β-Si3N4(0001) surface with 6.0 NH2/nm² and 6.0 NH/nm², reaction N-H* + LaCp3 → N-La(C5H5)2* + CpH (first ligand exchange), 1.50 nm² supercell
functional: HSE06-D3(BJ)//r2SCAN+rVV10
remark: not checked against measurements
E_ads before reaction (negative = bound): -1.33 eV
ΔE_rxn (separated reactants → separated products): 0.54 eV
E_rxn at the preferred site among those considered (non-interacting reactants to non-interacting products): 0.15 eV
pre-desorption reaction energy E_rxn (vs. separated reactants): 0.03 eV
desorption energy of the gaseous byproduct: 0.51 eV

clean α-quartz SiO2(0001) terminated with Si–O–Si bridges, reaction N2H4 → NHNH2* + H* (dissociative adsorption), 1.44 nm² supercell
functional: r2SCAN+rVV10
remark: not checked against measurements
E_ads before reaction (negative = bound): -0.40 eV
E_product − E_separated reactants at the lowest-energy site found: -0.27 eV

Cl-terminated Ge(001)-(2×1) except at the reaction site, reaction SnCl2(g) → SnCl2* (addition to dangling bonds; the Sn atom bridges the two sites) at the two atoms of one dimer (bare Ge and bare Ge), 2.56 nm² surface cell
functional: rev-vdW-DF2//r2SCAN+rVV10
remark: not checked against measurements; one of the step's bonds has already formed
reactant adsorption energy (negative if bound): -0.63 eV

hydrogen-terminated silicon (110) with one Si-H bond per top-layer atom, etch step I2(g) → I (on the site's neighbour I) + I (on the site's neighbour Si), with the surface's Si-Si (the named bond) parted (the first reaction of I2 near the Si-Si chain bond of (*Si)(*SiH)SiI2; once the site has reacted with 1 HI), 1.25 nm² surface cell
functional: HSE06-D3(BJ)//r2SCAN+rVV10
remark: not checked against measurements
E_ads of the reactant (negative if bound): -0.72 eV
ΔE_rxn from isolated reactants to product: -0.13 eV

InN(0001) surface with spectator H adatoms away from the reaction site, reaction N2H4(g) + CH3* → N2H3* + CH4(g) (exchange with a surface group; the molecule's H atom bonds to the surface group's C atom, and the rest of the molecule stays on the surface) at a surface In atom, fractional H surface coverage 0.75, In-H at a neighbouring site, slab supercell with 1.30 nm² surface area per side
functional: rev-vdW-DF2//r2SCAN+rVV10
remark: not checked against measurements
reactant adsorption energy (negative if bound): -1.46 eV
pre-desorption reaction energy, from separated reactants to adsorbed products: -0.66 eV

clean (110)-oriented GaSb surface, reaction As(CH3)3(g) → As(CH3)2* + CH3* (dissociative adsorption; As(CH3)2 goes to the Sb atom and CH3 to the Ga atom) at two bonded surface atoms (bare Ga and bare Sb), 1.58 nm² surface cell
functional: r2SCAN+rVV10
remark: not checked against measurements
reactant adsorption energy (negative if bound): -1.13 eV
best-site reaction energy, separated reactants to product (best of the sites found): -1.02 eV

clean (111) surface of Pt, reaction Ru(dmbd)(CO)3 → Ru(dmbd)(CO)2* + CO* (dissociative adsorption; dmbd = 2,3-dimethylbutadiene), 1.07 nm² surface cell
functional: rev-vdW-DF2//r2SCAN+rVV10
remark: not checked against measurements; a bond of the adsorbed molecule has already changed; its electronic state is in doubt
reactant adsorption energy (negative if bound): -2.40 eV

hydroxyl-covered α-Al2O3(0001) surface bearing 15.3 bridging OH groups nm⁻², reaction O-AlEt2* + H2O2 → O-AlEt(OEt)* + H2O (oxidant's insertion; following O-H* + AlEt3 → O-AlEt2* + C2H6; the grafted Al is bonded to one O and one OH of the surface), 1.37 nm² surface cell
functional: ωB97M-V//r2SCAN+rVV10
remark: not checked against measurements
reactant adsorption energy (negative if bound): -0.78 eV
ΔE_rxn from the separated reactants to the separated products: -4.50 eV
pre-desorption reaction energy, from separated reactants to adsorbed products: -4.93 eV
desorption energy E_des (gaseous product): 0.44 eV

hydroxylated β-Ga2O3(010) surface (5.8 terminal OH nm⁻², 5.8 bridging OH nm⁻²), reaction O-GaMe2* + H2O2 → O-GaMe(OMe)* + H2O (oxidant's insertion; following O-H* + GaMe3 → O-GaMe2* + CH4; the grafted Ga is bonded to one O and one OH of the surface), 1.37 nm² surface cell
functional: r2SCAN+rVV10
remark: not checked against measurements
reactant adsorption energy (negative if bound): -1.07 eV
ΔE_rxn from the separated reactants to the separated products: -4.11 eV
energy change from the separated reactants to the separated products, at the energetically preferred site found: -4.19 eV
pre-desorption reaction energy, from separated reactants to adsorbed products: -4.97 eV
desorption energy E_des (gaseous product): 0.86 eV

GaN(10-10) with NH2 and H coadsorbed on all surface Ga and N sites, respectively (one per site), reaction N-H* + AlMe3 → N-AlMe2* + CH4 (first ligand exchange), 0.99 nm² supercell
functional: rev-vdW-DF2//r2SCAN+rVV10
remark: not checked against measurements
E_ads before reaction (negative = bound): -1.35 eV
ΔE_rxn (separated reactants → separated products): -1.92 eV
E_rxn at the preferred site among those considered (non-interacting reactants to non-interacting products): -2.35 eV
pre-desorption reaction energy E_rxn (vs. separated reactants): -2.06 eV
desorption energy of the gaseous byproduct: 0.14 eV

beta-ZrF4 (100), ligand transfer F* + SiCl4 → Cl* + SiFCl3, which hands Cl to a top Zr atom (originally bonded to 6 F; already with 1 Cl in place of as many F), 1.54 nm² surface cell
functional: rev-vdW-DF2//r2SCAN+rVV10
remark: not checked against measurements
reactant adsorption energy before reaction (negative means binding): -0.35 eV
ΔE_rxn (separated reactants → separated products): 0.09 eV
energy of the adsorbed product state with respect to the separated reactants: -0.19 eV
desorption energy of the product molecule: 0.28 eV

(2×2) reconstruction of clean InAs(111)B, reaction Ga(CH3)3(g) → Ga(CH3)2* + CH3* (dissociative adsorption) at two atoms of one trimer (bare As and bare As), 1.92 nm² surface cell
functional: RPBE//r2SCAN+rVV10
remark: not checked against measurements
reactant adsorption energy (negative if bound): 0.28 eV
best-site reaction energy, separated reactants to product (best of the sites found): 0.18 eV

bare zinc-blende ZnS(110), etch step CH3F(g) → CH3 (on 1 S) + F (on 1 Zn) (CH3F breaking its C-F bond), 1.22 nm² surface cell
functional: HSE06-D3(BJ)//r2SCAN+rVV10
remark: not checked against measurements
reactant adsorption energy before reaction (negative means binding): -0.41 eV
reaction energy referenced to the separated reactants: -0.33 eV

InF3 surface with (01-12) orientation, ligand transfer F* + AlCl(CH3)2 → CH3* + AlFCl(CH3), which hands CH3 to a top In atom (originally bonded to 6 F; already with 1 CH3 in place of as many F), 1.17 nm² surface cell
functional: RPBE//r2SCAN+rVV10
remark: not checked against measurements
reactant adsorption energy before reaction (negative means binding): -1.20 eV
net reaction energy including product desorption, relative to the separated reactants, for the lowest-energy surface form found: 0.24 eV